Formula; Symmetry; Functional; Remark; Energy of mixing from Li4InVO6 and Na4InVO6 in the Cm structure [meV/atom]
Na₂Li₂InVO₆; Cm, No. 8; GGA-PBEsol; doubtful: the cell and its end members may not have kept one structure; 60.85